Simulation summary

ScTaPb3Ge (space group No. 5) was studied in PBE, where its mean interatomic distance between germanium and its 10 nearest neighbouring atoms equals 3.179 Å and its mean interatomic distance between lead and its 10 nearest neighbouring atoms equals 3.188 Å.